First-principles data

Compound	Symmetry	Method	Result
orthorhombic Ba1 Li1 Sb1 Se3	Pbam, #55	r2SCAN+rVV10	shortest Li–Se distance 2.47 Å; shortest Sb–Se distance 2.57 Å; shortest Ba–Se distance 3.20 Å
orthorhombic Mg3 N4 Tc1	Pmn2_1, #31	DFT (r2SCAN)	shortest Tc–N distance 1.84 Å; shortest Mg–N distance 2.05 Å
Tl2PbAt4	Cmmm	r2SCAN+rVV10	shortest Pb–At distance 3.35 Å; shortest Tl–At distance 3.48 Å
cubic In1 Ir1 Mg1 Rh1	F-43m, #216	DFT (r2SCAN)	shortest Mg–Ir distance 2.73 Å; shortest Mg–Rh distance 2.73 Å; shortest Rh–In distance 2.73 Å
monoclinic Al8 Ga2 Pd1	C2/m, #12	DFT (r2SCAN)	shortest Pd–Al distance 2.70 Å; closest Al–Al contact distance 2.75 Å; shortest Ga–Al distance 2.75 Å
trigonal H8 La1 Li1 Zn2	P-3, #147	DFT (r2SCAN)	shortest Zn–H distance 1.60 Å; shortest Li–H distance 1.92 Å; shortest La–H distance 2.45 Å
cubic Cu3 O12 Rh4 Sr1	Im-3, #204	r2SCAN+U	shortest Cu–O distance 1.94 Å; shortest Rh–O distance 1.99 Å; shortest Sr–O distance 2.66 Å
Ba2CoF6	C2/m	r2SCAN+U	shortest Co–F distance 2.01 Å; shortest Ba–F distance 2.61 Å
orthorhombic Ag1 Ni1 Y2	Amm2, #38	DFT (r2SCAN)	shortest Ni–Ag distance 2.78 Å; shortest Y–Ag distance 2.93 Å; shortest Y–Ni distance 2.94 Å
monoclinic Ga2 Ta1 V3	C2/m, #12	DFT (r2SCAN)	closest V–V contact distance 2.52 Å; shortest V–Ga distance 2.56 Å; shortest Ta–V distance 2.63 Å
trigonal Ba3 Ga4 In2	P3m1, #156	DFT (r2SCAN)	closest Ga–Ga contact distance 2.66 Å; shortest In–Ga distance 2.66 Å; closest In–In contact distance 2.70 Å; shortest Ba–Ga distance 3.60 Å
tetragonal In1 Ni4	I4/m, #87	DFT (r2SCAN)	closest Ni–Ni contact distance 2.39 Å; shortest Ni–In distance 2.61 Å
tetragonal Hf2 In1 Nb2	I4/mmm, #139	DFT (r2SCAN)	closest Nb–Nb contact distance 2.86 Å; shortest Hf–Nb distance 2.95 Å; shortest Hf–In distance 3.07 Å
monoclinic Rb2 Sc2 Te6 U1	C2/m, #12	r2SCAN+rVV10	shortest Sc–Te distance 2.94 Å; shortest U–Te distance 3.05 Å; shortest Rb–Te distance 3.60 Å
rhombohedral Li4 Np1 Pa3 Te8	R-3m, #166	r2SCAN+rVV10	shortest Li–Te distance 3.00 Å; shortest Pa–Te distance 3.12 Å; shortest Np–Te distance 3.13 Å
triclinic Ag2 Br13	P-1, #2	r2SCAN+rVV10	closest Br–Br contact distance 2.47 Å; shortest Ag–Br distance 2.55 Å